DFT results

PBEsol run on Si: the Si(001) surface with 1 Cl and 2 H added, structure ca25c1 finished: E_rel (start = 0) = -1.11 eV